Compound & Symmetry & Case & Method & Result \\
\hline
AuSO$_4$ & I$\bar{4}$ & - & HSE06 & lowest optical phonon frequency at Γ (imaginary shown as negative) -71.24 cm^-1 \\
Ge$_3$Si$_6$C & Cm & +1.5% uniaxial strain along [001] & BEEF-vdW & E$_{strain}$ 2.488 meV atom⁻¹; uniaxial stress σ (positive in tension) 2.787 GPa \\